First-principles data

monoclinic Li2WO3(TeO3) [P21/c, No. 14] | r2SCAN | high-frequency edge of the phonon DOS 961 cm⁻¹ | frequency of the uppermost LO branch as q → 0 961 cm⁻¹ | average phonon frequency 378 cm⁻¹ | Debye temperature θ_D from the average phonon frequency 725 K | widest gap in the phonon density of states 54 cm⁻¹ | phonon zero-point energy E_ZP 70.3 meV atom⁻¹
tetragonal zinc aluminum telluride [I-4, No. 82] | r2SCAN+rVV10 | per-axis rms displacement of Zn atoms from equilibrium at 298 K 0.123 Å | per-axis rms displacement of Al atoms from equilibrium at 298 K 0.110 Å | per-axis rms displacement of Te atoms from equilibrium at 298 K 0.108 Å
trigonal WMo2Se4S2 [P3m1, No. 156] | r2SCAN+SOC (remark: The undoped crystal's own electrons and holes change the coefficient by 10 μV/K or more up to 10¹⁹ per cm³ at 900 K, and the second set's often at heavier doping and lower temperature too. Those values hang on the gap, and on giving electrons and holes the same relaxation time. r2SCAN usually makes a gap too narrow. HSE06 gives these bands a gap of 1.13 eV) | carrier concentration n = p in the undoped material at 600 K 2.8e+16 per cm³ | carrier concentration n = p in the undoped material at 900 K 7.1e+17 per cm³
hexagonal yttrium oxide [P-3m1, No. 164] | r2SCAN | dimensionless Fröhlich coupling strength for electrons 2.46 | polaron binding energy E_pol (electron) 174 meV | polaron mass for electrons 1.3 m_0 | Fröhlich α (holes) 2.87 | hole polaron binding energy 205 meV | hole-polaron mass m_pol 2.1 m_0
orthorhombic HgSnS [Cmcm, No. 63] | HSE06+SOC | σ_a/τ (undoped, 300 K) 30 ×10¹⁸ per Ω m s | σ_a/τ (undoped, 600 K) 32 ×10¹⁸ per Ω m s | σ_a/τ (undoped, 900 K) 35 ×10¹⁸ per Ω m s | intrinsic electrical conductivity in the b direction divided by the relaxation time at 300 K 23 ×10¹⁸ per Ω m s | intrinsic electrical conductivity in the b direction divided by the relaxation time at 600 K 25 ×10¹⁸ per Ω m s | intrinsic electrical conductivity in the b direction divided by the relaxation time at 900 K 29 ×10¹⁸ per Ω m s
orthorhombic KTlBr4 [Pnna, No. 52] | r2SCAN+rVV10 | K-projected mean phonon frequency 101 cm⁻¹ | Tl-projected mean phonon frequency 83 cm⁻¹ | Br-projected mean phonon frequency 90 cm⁻¹
SrMg2Al2N4 [Cm] | r2SCAN (remark: signs depend on the cell's orientation) | e11 coefficient -0.36 C/m² | e12 coefficient -0.11 C/m² | e13 coefficient 0.07 C/m² | e15 coefficient -0.24 C/m² | e24 coefficient 0.10 C/m² | e26 coefficient -0.11 C/m²
AgPS3 [C2/m], Ag 3d5/2 core level | HSE06 | E_B measured from E_VBM 364.88 eV
tetragonal YAgCr2O8 [I-4, No. 82] | r2SCAN | maximum Pockels coefficient r_max 3.21 pm/V | largest EO figure of merit n³r 43.0 pm/V | largest electro-optic n³r normalised to the permittivity along the field 2.84 pm/V
hexagonal Rh6Sn5B2 [P-62m, No. 189] | PBEsol+SOC | plasma frequency along the a axis 3.2 eV | c-axis plasma frequency 3.4 eV
tetragonal Ag2CdGeS4 [I-42m, No. 121] | r2SCAN (remark: signs depend on the cell's orientation) | e14 coefficient -0.32 C/m² | e36 coefficient -0.25 C/m²
Ba2AgTaO6 [Fm-3m], at 600 K | r2SCAN | κ_lat 2.4 W/mK | k_L (no isotope scattering) 2.4 W/mK | phonon thermal conductivity for a grain size of 100 nm 2.1 W/mK | phonon thermal diffusivity D_ph 0.85 mm²/s | constant-volume volumetric heat capacity ρc_v 2.78 MJ/(m³ K) | heat-capacity-weighted anharmonic phonon linewidth as a percentage of frequency 6.5